First-principles data

r²SCAN+D3(BJ) gives W2Mo2S4Se3Te (space group Pm) (superlattice with a 2 + 2 repeat) a direction-averaged hole mass mh (harmonic mean) of 0.907 m_0.
DFT (PBE) gives Cs4LiAgBi2 (space group C2/m) (1 + 1 superlattice) a direction-averaged hole mass mh (harmonic mean) of 1.459 m_0.
revPBE gives B2AsSb (space group R3m) a direction-averaged hole mass mh (harmonic mean) of 0.227 m_0.
DFT (PBE) predicts that wurtzite aluminum antimonide has a direction-averaged hole mass mh (harmonic mean) of 0.199 m_0. Experiment gives AlSb (F-43m) a hole mass of 0.4 m_e.
DFT (PBEsol) predicts that Cs2IBr (space group P4/mmm) (superlattice with a 1 + 1 repeat) has a direction-averaged hole mass mh (harmonic mean) of 0.746 m_0.
DFT (r2SCAN) gives La2Br3Cl3 (space group P-3) (2 + 2 superlattice) (remark: doubtful) a direction-averaged hole mass mh (harmonic mean) of 2.244 m_0.
r²SCAN+D3(BJ) predicts that AgNaCl2 (space group P4/mmm) (superlattice with a 1 + 1 repeat) has a direction-averaged hole mass mh (harmonic mean) of 0.692 m_0.
WC gives Sc2GaAlO6 (space group R3) (remark: doubtful) a direction-averaged hole mass mh (harmonic mean) of 1.078 m_0.
DFT (PBE) gives Ti2Pt2SiGe (space group P-4m2) (2 + 2 superlattice) a direction-averaged hole mass mh (harmonic mean) of 0.704 m_0.
PW91 gives AlB2P2As (space group I-4m2) a direction-averaged hole mass mh (harmonic mean) of 0.287 m_0.
mBJ gives strontium titanate (space group P4mm) (remark: doubtful) a direction-averaged hole mass mh (harmonic mean) of 1.401 m_0.
GLLB-SC predicts that hexagonal gallium nitride has a direction-averaged hole mass mh (harmonic mean) of 0.400 m_0. In experiments on it, the hole mass is 0.8 m_e (wurtzite, approximate).